First-principles data

Compound, Space group, Theory, net magnetization [μ_B/atom]
iron(III) vanadate (FeVO4), Cmmm, r²SCAN+U, 0.00